Simulation summary

Crystal, Space group, System, Functional, Remark, Result
monoclinic NiV2O6·4H2O(0 0 1) slab, C2/c, "terminated by H over O (out of VO2H2), O, VOH2 (out of VO2H2) and 2 O", r²SCAN+U, -, surface energy σ 0.4 J/m2
tetragonal SiS2, -, "chlorine incorporated on the sulfur sublattice, optimal growth conditions for forming the defect", r²SCAN with HSE06 band edges, -, defect formation energy at mid-gap 1.33 eV
Ba2Ir3PdSb4, P-4m2, "(101) surface, ending in PdSb over IrSb", r2SCAN meta-GGA, -, vacuum work function 4.7 eV
zinc-blende GaN, F-43m, "hydrogen interstitial, optimal growth conditions for forming the defect", r²SCAN with HSE06 band edges, -, defect formation energy at mid-gap 1.79 eV
monoclinic Ge1 Nb2 O6, Cc, gallium incorporated on the germanium sublattice, HSE06 hybrid DFT, -, charge-state transition level (+/0) referenced to the VBM 1.71 eV; charge-state transition level (+/0) under the CBM 0.98 eV; charge-state transition level (0/−) referenced to the VBM 1.86 eV; charge-state transition level (0/−) under the CBM 0.83 eV
O2 Si1, -, "V_O-mediated C_O diffusion, α-quartz, q = 0, unpaired electrons: 2", r2SCAN meta-GGA, The r2SCAN search in the smaller supercell gave a path whose top lies 0.2 eV above this path's highest saddle in that same cell; this method missed its lab check, Em (3D) 4.34 eV
rhombohedral Ga1 In1 O4 Zn1, R3m, tin incorporated on the indium sublattice, HSE06 hybrid DFT, further charges may be stable, charge-state transition level (+/0) referenced to the VBM 3.00 eV; charge-state transition level (+/0) under the CBM 0.03 eV
monoclinic Mn3 O8 P2(0 1 1) slab, P21/c, "terminated by a half-occupied layer of O over Mn, a half-occupied layer of O and P", r²SCAN+U, -, surface energy σ 0.6 J/m2
cubic Ga1 In3 P4(1 1 0) slab, P-43m, "terminated by P over 2 In, from the bulk band edges", r2SCAN meta-GGA, -, E_vac − E_CBM 4.1 eV
triclinic Co2 O8 P2 Sr1(0 0 1) slab, P-1, terminated by O over Co, r²SCAN+U, -, Δz of surface O (positive away from the slab center) -0.09 Å
zinc-blende InP, F-43m, interstitial Si, r²SCAN+rVV10 with HSE06 band edges, -, charge-state transition level (2+/0) referenced to the VBM 1.19 eV; charge-state transition level (2+/0) under the CBM 0.22 eV
Sr2YCu2GaO7, Ima2, "(411) surface, ending in Sr over Cu2O4 (out of Cu2O5) and Y2O", r2SCAN meta-GGA, -, vacuum work function 4.4 eV
tetragonal Ru2 Si2 Y1(1 0 3) slab, I4/mmm, terminated by Ru over Si, r2SCAN meta-GGA, -, surface energy σ 1.8 J/m2
SbSe2, C2/m, "(010) surface, ending in SbSe2 over SbSe2", r²SCAN+rVV10, -, Δz of surface Sb (positive away from the slab center) -0.27 Å
BaSrCa2S4, Imma, -, r²SCAN+rVV10, -, Ca–S nearest-neighbor distance 2.86 Å; Sr–S nearest-neighbor distance 3.03 Å; Ba–S nearest-neighbor distance 3.08 Å
orthorhombic Cd3 Er1, Cmcm, dilute-limit As incorporation, r2SCAN meta-GGA, it replaces Cd, solution energy at the solubility limit 1.67 eV; change in volume on solute incorporation -2.8 Å³ per solute atom
monoclinic Cu2 Hf1 Se3, C2/m, niobium incorporated on the hafnium sublattice, r²SCAN with HSE06 band edges, -, charge-state transition level (+/0) referenced to the VBM 0.62 eV; charge-state transition level (+/0) under the CBM 0.65 eV
monoclinic Ge3 O8 Sr2, C2/m, "aluminum incorporated on the germanium sublattice, 4h site at (0, 0.26, 0.5)", r²SCAN with HSE06 band edges, -, number of unpaired spins in charge state +1 0.00; number of unpaired spins in charge state 0 1; number of unpaired spins in charge state -1 0.00
BiZn2VO6, P-1, "(010) surface, ending in O over ZnO", r2SCAN meta-GGA, -, E − E_VBM of occupied surface states 0.17 eV; bulk CBM minus lowest unoccupied surface-state energy 0.12 eV; isotropic part of the surface stress tensor (positive for tension) 0.6 N/m
rhombohedral S8 Ta1 Zr3, R-3m, -, r²SCAN+rVV10, -, layer thickness z_max − z_min from atomic coordinates 2.98 Å; relaxation strain of the exfoliated layer 0.0 %; interlayer d-spacing of the bulk 5.97 Å; closest atomic contact between neighboring layers 3.62 Å
tetragonal As4 Cd2 Ge1 Si1, I-4, aluminum incorporated on the silicon sublattice, r²SCAN+rVV10 with HSE06 band edges, -, charge-state transition level (0/−) referenced to the VBM 0.02 eV; charge-state transition level (0/−) under the CBM 0.99 eV
C1 Si1, -, "V_Si-mediated P_Si diffusion, 4H, q = +1", r2SCAN meta-GGA, "The program warned of excitonic_instability at the lowest form or on the highest hop, so an electronic state may not be the lowest; At the highest saddle the closed shell isn't the lowest electronic state; If the spin changes on the way, to 2 unpaired electrons, the barrier in r2SCAN could be as low as 5.53 eV; If the spin changes on the way, to 2 unpaired electrons, the barrier in HSE06 could be as low as 6.24 eV; this method missed its lab check", activation energy for migration in the (0 0 1) plane 6.10 eV
AgGaxAl1−xO2 (x = 0.1), R-3m, random mixed crystal, HSE06 hybrid DFT, -, calculated E_gap 2.7 eV
LaY3O6, Ia-3, "La migration by the interstitial mechanism, charge: 3, path: the easiest", HSE06 on a learned potential's paths, -, migration energy barrier 0.98 eV
monoclinic Cu2 Ga2 S3 Te1(0 0 1) slab, C2, "terminated by S over Ga, from the bulk band edges", r2SCAN meta-GGA, -, ionization energy 5.5 eV
tetragonal N2 Sr1 Ti1, P4/nmm, hydrogen interstitial, HSE06 hybrid DFT, -, charge-state transition level (+/0) referenced to the VBM 1.96 eV; charge-state transition level (+/0) under the CBM 0.00 eV
monoclinic Mo1 O7 Te2(0 0 1) slab, P21/c, terminated by O over MoO2, r2SCAN meta-GGA, -, Δz of surface O (positive away from the slab center) 0.13 Å
orthorhombic Cu1 O2 Rb1(1 1 0) slab, Cmcm, "terminated by Rb over 2 O, from the bulk band edges", HSE06 hybrid DFT, -, ionization energy 4.7 eV
CuAlTeS, Cc, F on S's site, r²SCAN with HSE06 band edges, -, charge-state transition level (+/−) referenced to the VBM 1.40 eV; charge-state transition level (+/−) under the CBM 1.08 eV
La2MoO6, I-42m, "(101) surface, ending in La over O", r2SCAN meta-GGA, -, surface energy σ 0.6 J/m2
β-Si3N4, -, boron–hydrogen complex (B_Si–H_i), PBE0, -, binding energy (isolated defects minus complex) for (B_Si-H_i)^{0} formed from B_Si^{-} + H_i^{+} 1.21 eV; binding energy (isolated defects minus complex) for (B_Si-H_i)^{2-} formed from B_Si^{-} + H_i^{-} -0.37 eV
glaserite-type Cs3NaMo2O8(0001) slab, -, "terminated by a half-occupied layer of Na over Cs, from the bulk band edges", r2SCAN meta-GGA, -, E_vac − E_CBM 0.3 eV